When W (I4/mmm, tetragonal) is calculated with HSE, the electronic density of states near the Fermi level (within about 0.2 eV) is 0.464 states/eV per atom and the average band velocity magnitude at E_F is 9.304 10⁵ m/s.

When Ca3BeGe6 (Pm) is calculated with HSE, the calculated energy gap is 0.00 eV.

When Ni3HgAlGa (Pmmm, orthorhombic) (ε_biax = +1% in the (001) plane, all other strains zero) is calculated with MACE-MPA-0 (machine-learned potential), the strain energy per atom is 2.320 meV atom⁻¹ and the average of the two in-plane principal stresses (tension taken as positive) is 2.687 GPa.

When Ni2Ag2In5Bi (P3m1, trigonal) (ε_biax = -3% in the (0001) plane) is calculated with HSE, the volume is 20.9 Å³/atom.

When VCu3 (P6_3/mmc, hexagonal) (lattice parameters set to VPd3 values) is calculated with r²SCAN, the average nearest-neighbor distance is 2.672 Å and the ⟨d_NN⟩ (Cu site, 12-fold coordination) is 2.730 Å.

We ran rev-vdW-DF2 on HfSn3TeS7 (Pm) and found that its electronic density of states near the Fermi level (within about 0.4 eV) is 0.129 states/eV per atom.

When C26H8Br2F14N2O4 (P-1) is calculated with rVV10, the K_0 is 14 GPa.

When PbZnTe2 (R3m, rhombohedral) is calculated with rVV10 (remark: doubtful), the electron band mass is 0.33 m₀.

We ran r²SCAN on Si7Ge2Sn5 (R3m, rhombohedral) (ε_biax = -2.4% in the (10-10) plane) and found that its strain energy per atom is 14.09 meV atom⁻¹ and its average of the two in-plane principal stresses (tension taken as positive) is -3.719 GPa.

We ran HSE06+BSE on CuC2N3 (Cmcm) (+3.6% shear strain between [001] and [100]) and found that its median optical transition energy E_med is 5.224 eV.

When B2 PdCu is calculated with HSE, the electronic density of states near the Fermi level (within about 0.2 eV) is 0.207 states/eV per atom and the average band velocity magnitude at E_F is 9.843 10⁵ m/s.

When Hg4CdSe2Te3 (R3m) is calculated with Stillinger-Weber (force field), the elastic tensor component C44 is 15.49 GPa, the Poisson's ratio (Voigt–Reuss–Hill average) is 0.333, the longitudinal wave speed c_L in a polycrystal is 2.990 km/s, the transverse sound velocity v_t of the polycrystalline aggregate is 1.497 km/s and the elastic-constant Debye temperature T_D is 158.6 K.

We ran HSE on KZnCoH6 (P312, trigonal) and found that its calculated energy gap is 3.07 eV.

We ran HSE on AgAlGeO4 (I-4, tetragonal) and found that its calculated smallest valence-to-conduction band gap at the same k-point is 2.494 eV.

When C16H12S2 (P2_1, monoclinic) is calculated with r2SCAN+D3(BJ) (remark: doubtful: the cell isn't fully relaxed), the ΔH_f is -0.06 eV/atom.

When BaAgPb6 (P4/mmm, tetragonal) is calculated with DFT-LDA, the volume is 31.8 Å³/atom.